Computed values

Within DFT (PBEsol), Sn substituting for Al (Sn_{Al}) (site 1 of 2) in rhombohedral Al4Hf2ZrC6 (R-3m, no. 166) (1/16 substitution) is found to have a DOS near E_F (about ±0.4 eV) of 0.134 states/eV per atom. Within DFT (PBEsol), tetragonal TaNi9Zn2 (P4/mmm, no. 123) is found to have a unit cell dimension a of 3.571 angstrom and a c-axis lattice parameter of 10.57 angstrom.